First-principles data

AlWO4 (C2/m)
functional: r2SCAN+D4
magnetization M: 0.00 μ_B/atom

Ga2TeS2 (Cc)
functional: r2SCAN+rVV10
magnetization M: 0.00 μ_B/atom

GdAg2In (Fm-3m)
functional: r2SCAN meta-GGA
magnetization M: 0.00 μ_B/atom

La2AlSi3 (Imm2)
functional: r2SCAN+rVV10
magnetization M: 0.00 μ_B/atom

Ge5Te3Br4 (Imm2)
functional: optB86b-vdW
magnetization M: 0.00 μ_B/atom

PbPd(CN)4 (P2/c)
functional: r2SCAN+rVV10
magnetization M: 0.00 μ_B/atom

Ba4SbAsO (I4mm)
functional: r2SCAN+rVV10
magnetization M: 0.00 μ_B/atom

low-temperature LaIr2Si2
functional: r2SCAN meta-GGA
magnetization M: 0.00 μ_B/atom

TiCoCuSi (F-43m)
functional: r2SCAN+rVV10
magnetization M: 0.00 μ_B/atom

Li2PbBi2 (I4mm)
functional: r2SCAN+rVV10
magnetization M: 0.00 μ_B/atom

Ni2FeAl (Fm-3m)
functional: r2SCAN meta-GGA
magnetization M: 0.94 μ_B/atom

MoAsTe (P63/mmc)
functional: r2SCAN+rVV10
magnetization M: 0.00 μ_B/atom